First-principles data

Calculations on Pb3LaTa3O12 (space group R3m) with AM05 yield a harmonic mean of the directional hole effective masses of 0.862 m0.

Calculations on PbSrZr2O6 (space group P4/mmm, no. 123) (on the lattice of BaSrZr2O6) with r2SCAN meta-GGA (remark: doubtful) yield a harmonic mean of the directional hole effective masses of 1.534 m0.

With DFT (PBE), we obtain for SnCdSSe (space group Pmm2, no. 25) a harmonic mean of the directional hole effective masses of 0.712 m0.

With DFT (PBEsol), we obtain for MgB2H8 (space group P42nm, no. 102) (+1% biaxial strain in the (100) plane) a harmonic mean of the directional hole effective masses of 1.969 m0, an energy relative to the unstrained structure of 0.163 meV per atom and an average in-plane stress (tensile positive) of 0.349 GPa.

Calculations on CuTe2I (space group P21/c, no. 14) with r2SCAN+D3(BJ) (remark: doubtful) yield a harmonic mean of the directional hole effective masses of 0.822 m0.

With WC, we obtain for cubic perovskite calcium stannate (space group Pm-3m, no. 221) (remark: doubtful) a harmonic mean of the directional hole effective masses of 1.035 m0.

With WC, we obtain for rhombohedral potassium niobate (+0.8% biaxial strain in the (0001) plane) a harmonic mean of the directional hole effective masses of 1.730 m0.

Calculations on LaZrTaO6 (space group P312, no. 149) with DFT (PBEsol) (remark: doubtful) yield a harmonic mean of the directional hole effective masses of 2.007 m0.

With r2SCAN meta-GGA, we obtain for lanthanum tantalate (space group P2/c, no. 13) (+1% uniaxial strain along [001]) a harmonic mean of the directional hole effective masses of 1.920 m0, an energy relative to the unstrained structure of 0.787 meV per atom and a uniaxial stress (tension positive) of 1.853 GPa.

With vdW-DF, we obtain for MgCdGe2P4 (space group I-4, no. 82) (+2.4% biaxial strain in the (001) plane) a harmonic mean of the directional hole effective masses of 0.247 m0.

With DFT (PBEsol), we obtain for LaSb2FeO6 (space group R3) a harmonic mean of the directional hole effective masses of 2.902 m0 and a maximum site-projected spin moment of 3.914 μB.

With GLLB-SC, we obtain for Li3PS4 (space group I-42m) (remark: doubtful) a harmonic mean of the directional hole effective masses of 1.585 m0.

Calculations on calcite-type nickel carbonate with DFT-LDA (remark: doubtful) yield a harmonic mean of the directional hole effective masses of 3.069 m0.

Calculations on SnC (space group P63mc) (+3% biaxial strain in the (0001) plane, other dimensions held) with r2SCAN meta-GGA yield a harmonic mean of the directional hole effective masses of 0.156 m0 and an average in-plane stress (tensile positive) of 9.242 GPa.

Calculations on ZrGeSi2O8 (space group P3) with DFT (PBE) (remark: doubtful) yield a harmonic mean of the directional hole effective masses of 2.563 m0.

With rVV10, we obtain for glaserite-type K3NaSe2O8 (space group P-3m1) (remark: doubtful) a harmonic mean of the directional hole effective masses of 5.112 m0.

With GLLB-SC, we obtain for ordered Sn0.5Ge2.5N4 (space group F-43m, no. 216) (+1.6% uniaxial strain along [001], other dimensions held) (remark: doubtful) a harmonic mean of the directional hole effective masses of 1.014 m0.

With DFT (PBEsol), we obtain for Hf2SnSiO8 (space group I-4m2, no. 119) a harmonic mean of the directional hole effective masses of 3.506 m0.

Calculations on Mg2SnSiO6 (space group R3) (+3% uniaxial strain along [0001], other dimensions held) with DFT (PBEsol) (remark: doubtful) yield a harmonic mean of the directional hole effective masses of 2.173 m0.

Calculations on matlockite-type BaFI (space group P4/nmm, no. 129) with PBEsol+D3 (remark: doubtful) yield a harmonic mean of the directional hole effective masses of 0.825 m0.

With RPBE, we obtain for LiAsO3 (space group R-3c) (remark: doubtful) a harmonic mean of the directional hole effective masses of 1.495 m0.

Calculations on ordered PbS0.2Te0.8 (space group I4/mmm, no. 139) (+1% biaxial strain in the (001) plane) with AM05 yield a harmonic mean of the directional hole effective masses of 0.128 m0, an energy relative to the unstrained structure of 2.499 meV per atom and an average in-plane stress (tensile positive) of 1.166 GPa.

Calculations on Pb2TiSnO6 (space group I4/m) (-0.5% biaxial strain in the (110) plane) with DFT-LDA (remark: doubtful) yield a harmonic mean of the directional hole effective masses of 0.850 m0.

With DFT (PBEsol), we obtain for MgCdZnO3 (space group P3m1) (remark: doubtful) a harmonic mean of the directional hole effective masses of 0.513 m0.